Within HSE06 on r2SCAN geometries, an O atom (bonded to 1 In and 2 Ga; 3.87 Å from the defect) at interstitial H (charge -1; as a hydroxyl; nearest metals Zn at 2.5 Å, In at 2.7 Å, In at 2.7 Å, Zn at 3.1 Å and In at 3.3 Å) in InGaZnO₄ (amorphous, low density, 5.24 g/cm³) (remark: such values missed their lab check; a learned potential made the glass; it may ionize in a larger cell; metals trap two of the electrons, and in HSE06 such forms are almost never as stable as charge +1; includes a lasting rearrangement of the glass) is found to have an electric quadrupole coupling constant C_Q of the O-17 nucleus of 5.06 MHz.